Crystal; Space group; Case; Theory; Result
Ti5Se4; No. 87; -; GGA-PBEsol; "density of states within about 0.2 eV of the Fermi energy 0.721 states/eV per atom; shear modulus (VRH average) 52.25 GPa; aggregate Young's modulus Y (VRH) 132.2 GPa; single-crystal elastic constant C11 146.4 GPa; single-crystal elastic constant C12 78.80 GPa; single-crystal elastic constant C13 55.82 GPa"
Pb2SiGe2; No. 160; on the lattice of Sn2SiGe2; r2SCAN meta-GGA; density of states within about 0.2 eV of the Fermi energy 0.184 states/eV per atom